{"compound": "lithium scandium sulfide (LiScS2)", "space_group": "P3m1", "method": "MACE-MPA-0 (machine-learned potential)", "formation energy [eV per atom]": -1.75}
{"compound": "Zr2NbVC2N2", "space_group": "P2/m", "system": "periodic 2/2 multilayer", "method": "DFT (r2SCAN)", "formation energy [eV per atom]": -1.10}
{"compound": "iron aluminum silicide (Fe4Al3Si)", "space_group": "P4/mmm", "method": "MACE-MPA-0 (machine-learned potential)", "formation energy [eV per atom]": -0.39}
{"compound": "CuAgP2N4", "space_group": "P2221", "system": "periodic 2/2 multilayer", "method": "PET-OMat-S+D3(BJ) (machine-learned potential)", "formation energy [eV per atom]": -0.20}
{"compound": "NiAs-type IrSn", "method": "MS2", "remark": "doubtful: it includes the strain energy of another functional's geometry", "formation energy [eV per atom]": -0.25}
{"compound": "Ta5Ru intermetallic", "space_group": "C2/m", "method": "SCAN", "remark": "doubtful: it includes the strain energy of another functional's geometry", "formation energy [eV per atom]": -0.22}
{"compound": "manganese cobalt ruthenium antimonide (MnCoRu4Sb2)", "space_group": "P4/mmm", "system": "periodic 1/1 multilayer", "method": "DFT (r2SCAN)", "remark": "doubtful: it includes the strain energy of another functional's geometry", "formation energy [eV per atom]": 0.01}
{"compound": "ordered V3Al0.5Ga0.5", "space_group": "Pm-3", "system": "periodic 1/1 multilayer", "method": "DFT (r2SCAN)", "remark": "doubtful", "formation energy [eV per atom]": -0.21}
{"compound": "HfTiI5Br", "space_group": "Amm2", "system": "2 + 2 superlattice", "method": "rev-vdW-DF2", "formation energy [eV per atom]": -1.25}
{"compound": "K4Sn4As2SbP", "space_group": "Cm", "method": "SevenNet-l3i5 (machine-learned potential)", "formation energy [eV per atom]": -0.39}
{"compound": "KRbGd2Se2S2", "space_group": "Pm", "system": "periodic 2/2 multilayer", "method": "MACE-MPA-0 (machine-learned potential)", "formation energy [eV per atom]": -1.82}
{"compound": "Pt10CdIn intermetallic", "space_group": "Cmmm", "system": "periodic 1/1 multilayer", "method": "DFT-PBEsol", "formation energy [eV per atom]": -0.18}